Computed values

| crystal | system | functional | remark | ¹⁷O isotropic hfcc [MHz] | ¹⁷O hyperfine coupling Axx (smallest-magnitude principal value) [MHz] | intermediate-magnitude principal value of the ¹⁷O hyperfine tensor [MHz] | principal ¹⁷O hyperfine coupling constant of largest magnitude [MHz] |
|---|---|---|---|---|---|---|---|
| a-InGaZnO (In:Ga:Zn = 1:1:2) | O atom (neighbours Ga at 1.83 Å (which has 3 O), Zn at 1.95 Å (4 O), Zn at 2.09 Å (4 O), In at 2.39 Å (5 O); 2.63 Å from the defect) at an O vacancy with one H 4.0 Å away (charge 0; as H on metal; the missing O was bonded to 2 In and 2 Zn; the metals nearest to the vacant site are Ga at 1.8 Å, In at 2.0 Å, Zn at 2.1 Å, Zn at 2.8 Å and Zn at 3.3 Å) | HSE06 on r2SCAN geometries | not checked against measurements; a learned potential made the glass; this form is never the stable one in HSE06 | -72.0 | -51.0 | -52.0 | -112 |